Computed values

According to HSE06 on r²SCAN geometries, Ge interstitial in a-Al₂O₃ (defect charge 0, energetically preferred site of each cell, arithmetic mean over cells) (remark: not checked against measurements; a learned potential made the glass) has an incorporation energy relative to an isolated Ge atom of -0.73 eV.
At the rev-vdW-DF2 on r²SCAN+rVV10 geometries level, one CO molecule in amorphous hydrogenated silicon carbonitride (a-SiCN:H) containing 39 at.% hydrogen (Si₃₆N₂₂C₂₈H₅₄ model) (at the minimum-energy site of one simulation cell, centre 2.4 Å from the closest atom of the guest-free glass, closest contact C···H = 2.45 Å) (remark: not checked against measurements; the glass is a bond-switching model; for the intact gas, which may also react with the glass) shows an E_sol (vs. free gas, < 0 if bound) of -0.13 eV.
According to optB86b-vdW on r²SCAN geometries, the Al_{N} defect in Ti₂N (dititanium nitride) (space group No. 136) (chemical potentials bounded by the elemental phases or spontaneous vacancy formation, competing compounds not considered) (remark: not checked against measurements) has a defect formation energy of dissolved Al, Ti-rich chemical potentials, bulk Al reference of 3.39 eV and a defect formation energy of dissolved Al, N-rich chemical potentials, bulk Al reference of 7.74 eV.
According to DD-PBE0 on r²SCAN geometries, an extra Rh atom in hydrogenated amorphous silicon carbide (SiC:H) with 42% H (charge 0, mean over cells' lowest sites) (remark: not checked against measurements; the glass is a bond-switching model; charge or spin leaves the guest in some cells) has an incorporation energy relative to an isolated Rh atom of -3.88 eV.
According to RPBE on r²SCAN geometries, the Cu_{Ta} defect in TaC (tantalum(IV) carbide) (space group No. 225) (chemical potentials bounded by the elemental phases or spontaneous vacancy formation, competing compounds not considered) (remark: not checked against measurements) has a defect formation energy of dissolved Cu, Ta-rich chemical potentials, bulk Cu reference of 3.02 eV and a defect formation energy of dissolved Cu, C-rich chemical potentials, bulk Cu reference of 2.60 eV.
According to RPBE on r²SCAN geometries, P interstitial in a-Ta₂N (seeded in the largest open-volume sites and relaxed, site-averaged) (remark: not checked against measurements; a learned potential made the glass; the glass settled further at some sites) has a solution energy referenced to bulk P of -1.71 eV.
According to r²SCAN, an extra Li atom in amorphous Al2SiO5 (charge 0, mean over cells' lowest sites) (remark: not checked against measurements; a learned potential made the glass; charge or spin leaves the guest in some cells) has a solution energy referenced to bulk Li of -0.50 eV and an incorporation energy relative to an isolated Li atom of -2.07 eV.
According to PBEsol on r²SCAN geometries, an extra Ta atom in amorphous Ta4N5 (relaxed from the largest voids, mean over sites) (remark: not checked against measurements; a learned potential made the glass; the glass settled further at some sites) has a solution energy referenced to bulk Ta of -0.26 eV.